DFT results

When Zn_Si point defect close to the interface of amorphous SiO2 on amorphous InGaZnO4 (layer: amorphous SiO2, distance from interface 1: 1.0 Å, bonded atoms: 4 O) is calculated with hybrid DFT (HSE06) (remark: one site in one model; a metastable level; not converged with the cell's size; this method missed its lab check), the (-1/-2) charge transition level above the VBM of amorphous SiO2 is 1.64 eV and the depth of the (-1/-2) defect level below the conduction band edge of amorphous SiO2 is 5.83 eV.